Computed values

Compound, Space group, System, Functional, Remark, Result
Au₅Ag₂, P1̄, "neutral gold antisite on the silver site, 28-atom cell, Ag-rich", HSE06, doubtful: it includes the strain energy of another functional's geometry, defect formation energy 0.17 eV
La3ZrSb5, P63/mcm, "neutral La vacancy, 36-atom cell, from the pure elements", r2SCAN+rVV10, -, defect formation energy 4.72 eV
BeCdSe₂, I4̄2d, "(110) surface plane, 6.0 Å film", HSEsol, -, IP 6.57 eV
rhombohedral Mn₅Al₈, -, "magnesium dopant on a manganese site (next to 6 Al and 6 Mn), 1 in 10", PBEsol+DMFT, -, max. long-lived d moment (PM state) 2.778 Bohr magnetons; max. d-shell μ_inst 3.156 Bohr magnetons